Calculated properties

Within optB88-vdW//rev-vdW-DF2, CH₂CCHC* → CH₂CCC* + H* on Co/Si-terminated CoSi₂(110) (remark: the same calculation in rev-vdW-DF2 missed its lab check) is found to have an Ea from the adsorbed reactant of 1.05 eV.
Within RPBE//rev-vdW-DF2, the reaction RuCl4* → RuCl3* + Cl* on Ru(0001) precovered with 5.9 Cl per nm² (1.02 nm² cell) (remark: an adsorbed state may be short-lived; the barrier may be too high, as the path starts above the reactants' lowest state; only an estimate, as no saddle converged) is found to have an Ea from the adsorbed reactant of 0.73 eV.
Within rev-vdW-DF2, dissociation of adsorbed Rh(CH₃C(O)CHC(CH₂)O)(acetylacetonate)2 into adsorbed Rh(acetylacetonate)2 and adsorbed CH₃C(O)CHC(CH₂)O on the (100) surface of rhodium (acac: acetylacetonate) (remark: this method missed its lab check; close to its periodic image, so may depend on the cell's size; the barrier may be too low, as DFT didn't follow the whole path) is found to have an Ea from the adsorbed reactant of 1.00 eV.
adsorbed CH₂NH₂ → adsorbed CH₂NH + adsorbed H on η2-CuAl(001) with Al/Cu termination, lattice axes labelled so that b < c < a was studied in RPBE//rev-vdW-DF2, where its Ea from the adsorbed reactant equals 1.27 eV.
Within RPBE//rev-vdW-DF2, MoF₆* dissociation to MoF₅* + F* on O/Mo(110) with 10.7 O atoms/nm² (1.12 nm² cell) (remark: the layer rearranges into a higher form than its reference, and a lower one may exist; an adsorbed state may be short-lived; the layer has a lower arrangement that the search missed) is found to have an Ea from the adsorbed reactant of 0.38 eV.
Within rev-vdW-DF2, the reaction CH3I* → CH3* + I* on Si/Ti-terminated C54-TiSi2(131) (axes a < b < c) (remark: this method missed its lab check) is found to have an Ea from the adsorbed reactant of 0.35 eV and an apparent activation barrier, referenced to the gas-phase reactant of -0.74 eV.
Within r²SCAN+rVV10//rev-vdW-DF2, the surface reaction Nb(CH₃)₃Cl₂(a) → Nb(CH₃)₂Cl₂(a) + CH₃(a) on Si-terminated NbSi₂(101̄2) with H preadsorbed at 9.8 atoms nm⁻² (1.53 nm² cell) (remark: the same calculation in rev-vdW-DF2 missed its lab check on clean surfaces' barriers; the layer rearranges into a higher form than its reference, and a lower one may exist) is found to have an Ea from the adsorbed reactant of 0.08 eV, an apparent activation barrier, referenced to the gas-phase reactant of -0.65 eV and a TS energy shift, covered minus clean surface, gas-referenced of 0.85 eV.
Within RPBE//rev-vdW-DF2, the reaction CH3OH* → CH3* + OH* on Ir(111) precovered with 2.5 Me-amd per nm² (1.61 nm² cell, Me-amd: N,N'-dimethylacetamidinate) (remark: a lower path, on which other bonds change too, may exist) is found to have an Ea from the adsorbed reactant of 2.48 eV, an ETS − E(separately adsorbed products) of 2.10 eV and an apparent activation barrier, referenced to the gas-phase reactant of 2.29 eV.